DFT results

1. rhombohedral Li6MoO6 [R-3]: PET-MAD-S 1.6 (machine-learned potential) (remark: without LO-TO splitting) highest zone-center phonon 759 cm⁻¹
2. tetragonal FeAlSn [I4mm]: LAK (remark: doubtful: the run may have ended in a false, metastable or unconverged electronic or spin state) magnetic moment 0.39 μB per atom
3. Ga4AlBP4Sb2 [Cm]: HSE06 (remark: doubtful: it includes the strain energy of another functional's geometry) formation energy -0.31 eV per atom
4. orthorhombic MgRh4Al3 [Cmmm]: PBEsol+DMFT largest lasting moment of a d shell in the paramagnet 0.022 μB, largest instantaneous moment of a d shell 1.089 μB, mass enhancement of the quasiparticles 1.077
5. tetragonal VRe7 [P4/mmm], at the lattice parameters of VW7: vdW-DF-cx calculated band gap 0.00 eV
6. cubic ZrRuFeSn [P-43m]: PBEsol formation energy -0.43 eV per atom
7. rhombohedral NdMgPO [R-3m], ε_biax = +1.6% in the (11-20) plane: PBEsol (remark: doubtful: the gap is so narrow that the bands may be crossed or inverted) calculated band gap 0.09 eV
8. Rb4In4As3P [P1], on the lattice of K4In4As3P: PBEsol calculated band gap 0.59 eV
9. orthorhombic W5Ni [Cmmm]: SevenNet-l3i5 (machine-learned potential) bulk modulus 268 GPa
10. In2S3 [R-3c], +1% uniaxial strain along [11-20]: AM05 calculated smallest direct gap 0.570 eV; vs experiment: unstrained In2S3 (β, I41/amd): smallest direct gap = 2.03 eV (300 K, optical)
11. rhombohedral Na2InBiBr6 [R3]: PBEsol calculated band gap 1.96 eV
12. Pb2Sn2HgS5 [Cm], +1.5% biaxial strain in the (001) plane: PBEsol (remark: doubtful: the gap is so narrow that the bands may be inverted) hole mass (harmonic mean over directions) 0.246 m_e